1. CrB-type ZrAl (Cmcm): r²SCAN volume 19.6 A^3/atom
2. rhombohedral Au$_{4}$CaGa$_{2}$Sc (R$\bar{3}$m): r²SCAN volume 19.2 A^3/atom
3. Hf2ZnAl5 (Pbam): r²SCAN volume 16.5 A^3/atom
4. cubic AgCa$_{2}$Si (Fm$\bar{3}$m): r²SCAN volume 23.6 A^3/atom
5. orthorhombic CaPt$_{2}$Sn$_{4}$ (Pnma): r²SCAN volume 22.3 A^3/atom
6. rhombohedral AlF$_{6}$K$_{2}$Tl (R$\bar{3}$): r²SCAN volume 16.5 A^3/atom
7. tetragonal FeGe$_{2}$Hf (P4/nmm): r²SCAN volume 16.3 A^3/atom
8. monoclinic Al$_{2}$Mo$_{3}$Si$_{4}$ (C2): r²SCAN volume 13.9 A^3/atom
9. tetragonal CoFeHfSc (P4mm): r²SCAN volume 15.4 A^3/atom
10. trigonal NbTaTi (P3m1): r²SCAN volume 17.7 A^3/atom
11. NaMg3(CO3)4 (R32): r²SCAN volume 10.2 A^3/atom
12. Hf2Ge (I4/mcm): r²SCAN volume 19.2 A^3/atom